With transition-state theory on r2SCAN+rVV10, we obtain for MoO2Br2 adsorbed on amorphous MoO3 with 4.1 OH per nm² (a model of molybdenum's native oxide) (1.46 nm² cell, gas at 10 Pa) (remark: not checked against measurements; one patch of a glass that a learned potential made) a log10 of the equilibrium fractional coverage by the intact molecule, ignoring reactions (250 °C) of -5.4.
With r2SCAN+rVV10, we obtain for Cu2 cluster adsorbed on monolayer MoS₂ (lowest in energy among the heaped or upright isomers) a shortest Cu-Cu distance within the cluster of 2.22 Å, a shortest distance to a surface S atom of 2.27 Å, a net Bader charge on the cluster of 0.23 e, a net Hirshfeld spin moment on the cluster of 0.0 μB and an adhesion energy against the free cluster frozen in this shape (positive if bound) of 1.73 eV.
With r2SCAN + Landauer transport, we obtain for Ta substituting for Ni at the Σ3 (112)[1-10] symmetric tilt grain boundary in CsCl-type NiAl (4.98 solute atoms per nm²) (remark: this method missed its lab check on pure metals' clean boundaries; may not be converged) a specific resistance added to the clean boundary's of 0.935 fΩ m², a specific resistance of 1.23 fΩ m², a mean electron reflection probability of 56.2 % and a Landauer conductance per area of 0.4584 ×10¹⁵ S/m².
Calculations on single Sn atom on freestanding 1H-NbS₂ monolayer with an S divacancy formed by removing the top and bottom S atoms of one column with r2SCAN+rVV10 on rev-vdW-DF2 geometries (remark: not checked against measurements; noisy, as this method makes the sheet falsely magnetic) yield a barrier to pass through the sheet from where it lands of 2.16 eV.
Calculations on the reaction [C6H13S]* + Hf(NMe2)4 → NMe2* + [C6H13S]Hf(NMe2)3 (Hf(NMe2)4 = tetrakis(dimethylamido)hafnium) at a full inhibitor layer of hexanethiol (bound by HexSH → C6H13S* + ½ H2; 6.1 per nm²), less one molecule per cell, on bare Cu(111) (1.48 nm² cell, gas at 10 Pa) with transition-state theory on optB88-vdW//r2SCAN+rVV10 (remark: not checked against measurements; from a constrained structure, not a true saddle; with estimated vibrations) yield a log10 of the rate constant of the reaction from the adsorbed state in s⁻¹ (250 °C) of -47.1.
Calculations on a 3-layer stack of GaSe in AbbA CaaC AbbA stacking (sites lettered from the bottom, anions in capitals) with LDA (remark: not checked against measurements; the LDA lacks long-range dispersion) yield an interlayer binding energy (per interface) of 8.89 meV/Å².
With r2SCAN, we obtain for an O atom (bonded to 3 In and 1 Ga at 1.86 to 2.37 Å) in amorphous In-Ga-Zn oxide (In:Ga:Zn = 10:1:1) (defect-free, quenched sample 3) (remark: such values missed their lab check; a learned potential made the glass) a quadrupole coupling C_Q of ¹⁷O of -3.01 MHz and a field-gradient asymmetry η of 0.76.
Calculations on the Σ61 (11 1 0)[001] symmetric tilt grain boundary in bcc Ta with RPBE (remark: not checked against measurements) yield a work of separation of 3.93 J/m².
Calculations on cyclo[CH2CH2CH2CH2CH2CH] adsorbed on Ru(0001) with rev-vdW-DF2 yield a shortest bond from adsorbate C to surface Ru of 2.19 Å, a shortest bond from adsorbate H to surface Ru of 1.87 Å, a C-H bond length within the adsorbate of 1.18 Å and a longest C-C bond length within the adsorbate of 1.54 Å.
Calculations on an O atom (bonded to 2 In, 1 Ga and 1 Zn; to 1 In, 1 Ga and 1 Zn without the defect; 3.79 Å from the defect) at an O vacancy (charge +2; the missing O was bonded to 1 In, 1 Ga and 1 Zn; nearest metals Zn at 2.2 Å, Ga at 3.0 Å, Zn at 3.4 Å, In at 3.4 Å and Zn at 3.4 Å) in low-density amorphous InGaZnO₄ (5.24 g/cm³) with LAK on r2SCAN geometries (remark: such values missed their lab check; a learned potential made the glass; the structure isn't a minimum in HSE06; includes a lasting rearrangement of the glass) yield a quadrupole coupling C_Q of ¹⁷O of 2.82 MHz.
With r2SCAN+rVV10 on rescaled r2SCAN geometries, we obtain for oxygen at an interstitial site (Oᵢ) in titanium disilicide (Fddd) (lowest-energy site, O referenced to gas-phase O₂) (remark: not checked against measurements) a solution energy (without zero-point energy) of -1.14 eV and a solution energy (with zero-point energy from r2SCAN) of -1.11 eV.
With ωB97M-V/C-PCM//B3LYP-D4, we obtain for cleavage of the Si–C bond in SiF₃-CH₃, a molecular model of low-k organosilicate glass, by the OH⁻ ion in water (extra explicit waters: 3, etchant: 1 M, mechanism: associative) (remark: this method missed its lab check; the change with temperature is unreliable) a log10 of the Eyring rate per bond in s⁻¹ (80 °C, 1 mol/L of etchant) of -7.4.
With r2SCAN, we obtain for a substitutional aluminum impurity at the carbon site (Al_C) in 3C-silicon carbide (+1 charge state with 2 unpaired e⁻) (remark: rough, as its electronic state depends on the k-points) a displacement of Al from the lattice site of 0.05 Å.
With PBEsol, we obtain for a 4-atom cluster of indium on an α-cristobalite SiO₂(101) slab terminated with 4.9 single silanols nm⁻² (most stable configuration found, no reaction with the surface) (remark: the same calculation in r2SCAN+rVV10 missed its lab check; a larger cell may hold a lower, longer shape; the flat form isn't level) a binding energy per atom against isolated adatoms (positive if bound) of 0.92 eV, a binding energy per atom against free atoms (positive if bound) of 1.52 eV and an energy to split into adsorbed clusters of 2 and 2 atoms of 2.06 eV.
Calculations on the reaction SiH2I2* → SiH2I* + I* on Si-terminated PtSi(011) (axes b < a < c) precovered with 3.8 CH2CHCH2 per nm² (1.58 nm² cell) with r2SCAN+rVV10//rev-vdW-DF2 (remark: the same calculation in rev-vdW-DF2 missed its lab check on clean surfaces' barriers; the barrier may be too high, as the path starts above the reactants' lowest state; it binds differently on the clean surface) yield an energy of the transition state less that on the clean surface, both relative to the gas of 1.11 eV.
With r2SCAN+rVV10, we obtain for the reaction CH3S* + H2 → MeSH + H* at a full inhibitor layer of methanethiol (bound by MeSH → CH3S* + ½ H2; 7.8 per nm²) on bare Mo(110) (1.54 nm² cell) (remark: this method missed its lab check on layers' densities and losses) an activation barrier (from the adsorbed state) of 0.99 eV, a transition-state energy (relative to the separated reactants) of 0.95 eV, a reaction energy (from the separated reactants to the adsorbed products) of 0.83 eV, a reaction energy (from the separated reactants to the separated products) of 1.38 eV, a reaction energy (from the separated reactants to the separated products, with the surface annealed) of 0.88 eV and a desorption energy of the gaseous product of 0.55 eV.
Calculations on the gas-phase dissociative electron attachment e⁻ + RhCl(CO)3 → Rh(CO)3 + Cl⁻ with PBE0-D3(BJ)//ωB97X-D3(BJ) (remark: not checked against measurements) yield a thermochemical threshold energy at 0 K of 0.09 eV.
With dielectric-dependent range-separated hybrid r2SCAN, we obtain for an adatom of Al on free-standing monolayer PdSe2 (pentagonal) a most stable charge with Fermi level in mid gap of 0.00 e, a highest stable charge of 1 e and a lowest stable charge of -1 e.
Calculations on gaseous BH(NEtMe)⁻ (singlet, anion of: (ethylmethylamido)hydridoboron) with ωB97X-D3(BJ) (remark: the ion is at best metastable) yield a Hirshfeld charge on the B atom of -0.51 e, a Hirshfeld charge on the lone H on the central B of -0.15 e and a Hirshfeld charge on the ethylmethylamido ligand of -0.34 e.
Calculations on SiCl₂N(CH₃)₂_ads → SiClN(CH₃)₂_ads + Cl_ads on silicon-terminated TaSi₂(101̄2) with r2SCAN+rVV10//rev-vdW-DF2 (remark: the same calculation in rev-vdW-DF2 missed its lab check; the barrier may be far too high, as the path may not begin at the reactant's lowest pose) yield an activation barrier from the adsorbed reactant of 0.74 eV.
Calculations on the gas-phase ion-pair formation e⁻ + NbF2Cl2 → NbFCl2⁺ + F⁻ + e⁻ with r2SCAN-D4//ωB97X-D3(BJ) (remark: not checked against measurements) yield a thermochemical threshold energy at 0 K of 10.44 eV.
Calculations on an In atom (bonded to 5 O; 3.18 Å from the defect) at an O vacancy holding one H (charge +1; as H on metal; the missing O was bonded to 1 In and 3 Zn; nearest metals Zn at 2.0 Å, Zn at 2.1 Å, Zn at 2.4 Å, In at 2.5 Å and In at 3.0 Å) in a-In–Ga–Zn–O with cation ratio In:Ga:Zn = 3:1:1 with LAK on r2SCAN geometries (remark: such values missed their lab check, which had only other elements; a learned potential made the glass) yield a quadrupole coupling C_Q of ¹¹⁵In of 254 MHz.
Calculations on a freestanding 2.95-nm-thick (110)-oriented thin film of ruthenium aluminide (Pm3̄m) (slab of 14 atomic layers, ordered O adlayer (7.9 atoms/nm²) on the top surface, 300 K, transport along [11̄0]) with PBEsol on rescaled r2SCAN geometries (remark: not checked against measurements; functionals differ widely on its moments) yield a ballistic conductance per width of 31.6 G₀/nm, a ballistic conductance per cross-sectional area of 0.832 ×10¹⁵ S/m², a ratio to the bulk's ballistic conductance per area of 0.607, a ratio to the bulk's conductivity (at the same constant relaxation time) of 0.469 and a ratio to the clean film's ballistic conductance (along the same crystal direction) of 0.895.
With PBEsol, we obtain for the band of the O-H stretch of hydrogen-bonded OH2 bonded to Ga (the 5th highest in wavenumber of 5 such; one mode per cell) on GaN(0001), with OH on three in four of the top Ga atoms and H2O on the rest (1.0 nm² cell) (remark: not checked against measurements; the slab has an unscreened polarization field; rough, from few k-points) an infrared intensity (per cell, summed over both in-plane directions) of 6000 km/mol.
With r2SCAN-D4//ωB97X-D3(BJ), we obtain for the gas-phase dissociation WF3(OH) → WF2(OH) + F (remark: not checked against measurements; a ground state's spin is unsure) a bond dissociation energy at 0 K of 5.61 eV.
With harmonic transition-state theory on r2SCAN+rVV10//rev-vdW-DF2, we obtain for the reaction CH3CCH3* → CH3CCH2* + H* on N/Ti-terminated TiN(100) (remark: the same calculation in rev-vdW-DF2 missed its lab check on barriers) a log10 of the forward rate constant in s⁻¹ (200 °C) of 4.8, a log10 of the forward rate constant in s⁻¹ (300 °C) of 6.5, a log10 of the forward rate constant in s⁻¹ (400 °C) of 7.7 and a log10 of the backward rate constant in s⁻¹ (300 °C, per site at unit coverages) of 5.2.
With LDA, we obtain for polar orthorhombic (Pca21) ZrO₂ with Ce on 6.25% of the cation sites ((111)-oriented film, ε = -3% (biaxial), one Zr₃₀Ce₂O₆₄ special quasirandom structure, monodomain, x1 along the long cell axis, x3 along P referenced to fluorite) (remark: not checked against measurements) a piezoelectric constant e33 of -3.39 C/m², a piezoelectric constant e31 of -0.75 C/m², a piezoelectric constant e32 of -2.34 C/m², a piezoelectric constant e15 of 0.01 C/m² and a piezoelectric constant e24 of 0.96 C/m².
With PBE0-D3(BJ)//ωB97X-D3(BJ), we obtain for the reaction HfHCl₃(g) → HfHCl₂(g) + Cl(g) (remark: not checked against measurements) a bond dissociation energy at 0 K of 5.35 eV.
Calculations on the symmetric [010] tilt grain boundary on the (302) plane in rutile SnO₂ with r2SCAN (remark: not checked against measurements; a lower structure may exist) yield a work of separation of 1.69 J/m².
With RPBE//r2SCAN+rVV10, we obtain for the reaction H* + H* → H2(g) (recombinative desorption) at two neighbouring top atoms (Al-H and Ga-H) on H-covered (0001) surface of GaN (H-covered to 0.75 monolayer, 1.05 nm² periodic surface cell) (remark: not checked against measurements) a reaction energy (to the separated products) of 1.79 eV, a reaction energy (to the adsorbed products, before desorption) of 1.75 eV and a desorption energy of the gaseous product of 0.04 eV.
With HSE06-D3(BJ)//r2SCAN+rVV10 with a CCSD(T) cluster correction, we obtain for the reaction Si-H* + MoO2Cl2 → Si-MoO2Cl* + HCl (ligand exchange on a hydrogen-ended surface) on Si(100)-(2×1), with one H on each dimer atom (1.18 nm² cell) (remark: not checked against measurements) an activation barrier (from the adsorbed state) of 1.41 eV, a reverse barrier (from the adsorbed products) of 0.67 eV and an overall barrier (largest rise from any state to a later one, desorption included) of 1.41 eV.
With rev-vdW-DF2, we obtain for Ta(HN(CH3)2)(N(CH3)2)N adsorbed on N-terminated ε-TaN(10-11) (remark: this method missed its lab check) a formation energy (against Ta(s), CH4(g), NH3(g) and H2(g)) of -0.45 eV.